DFT results

According to r2SCAN, trigonal zinc sulfide (ZnS) (P3m1) has a modulus of rigidity of 35.7 GPa, a Young's modulus E of 93.0 GPa, a Poisson's ratio of 0.30, a ρ of 4.13 g/cm3, a modulus of hydrostatic compression of 78.5 GPa and a universal anisotropic index of 0.17. As measured, ZnS (cubic, F-43m) has a shear modulus of 33 GPa (293 K, polycrystal average from single-crystal data). As measured, ZnS (phase not stated) has a Poisson's ratio of 0.3. As measured, ZnS (sphalerite, F-43m) has a bulk modulus of 77.1 GPa (298 K, adiabatic, from single-crystal constants). As measured, ZnS (wurtzite 2H, P63mc) has a density of 4.084 g/cm³ (X-ray density). As measured, ZnS (zinc blende, F-43m) has a Young's modulus of 74.5 GPa. According to r2SCAN, tetragonal Ca2Ag4Ga3Sn (P-4m2) has a CIE 1976 lightness of 87, a color coordinate a* of -4, a b* of 15 and a C* of 16. According to r2SCAN+rVV10, Ba6BiSe2I3 (C2/m) has a nearest-neighbour Ba–Se distance of 3.27 Å, a nearest-neighbour Ba–Bi distance of 3.39 Å and a nearest-neighbour Ba–I distance of 3.52 Å. According to r2SCAN, tetragonal YIrSbO (P4/nmm) has a wavelength of the reflectance dip of 400 nm and a reflectance at the dip of 30 %. At the r2SCAN level, orthorhombic Ba4La2Cu6O13 (Fmmm) shows a spacing between the uppermost valence band and the next one of like spin of 0.03 eV. At the r2SCAN level, tetragonal PtZnGe (P4/nmm) shows a density of states at the Fermi energy including spin-orbit interaction of 0.28 per eV per atom. According to r2SCAN, monoclinic Na2Cr2SiS6 (C2/m) has a conduction-band effective mass along a of 1.0 m0, an electron effective mass along [010] of 2.9 m0 and an effective electron mass along c* of 15 m0. According to r2SCAN, trigonal VFeRu (P-3m1) has an average volume of vanadium atoms by Bader partitioning of 9.5 Å^3, an average volume of iron atoms by Bader partitioning of 11.7 Å^3 and an average volume of ruthenium atoms by Bader partitioning of 17.6 Å^3. According to r2SCAN, rhombohedral RbIF2 (R-3m) has a valence-band hole effective mass within the ab plane of 2.3 m0 and a hole effective mass along c of 18 m0. At the r2SCAN+U level, monoclinic Ba2CoRuO6 (Cm) shows a magnetic moment of 0.37 Bohr magnetons per atom. At the r2SCAN+rVV10 level, monoclinic K4AgAuP2 (C2/m) shows an energy above the hull (EAH) of 0.0 meV/atom, a cohesive energy of 2.73 eV/atom, a ρ of 3.99 g/cm3 and a formation energy with SOC of -0.512 eV/atom. According to HSE06, orthorhombic NaHgAsO4 (Cmcm) has a theoretical minimum vertical gap between the valence and conduction bands of 3.44 eV, a theoretical band gap with SOC of 2.92 eV and a theoretical minimum direct band gap with spin-orbit coupling of 3.45 eV.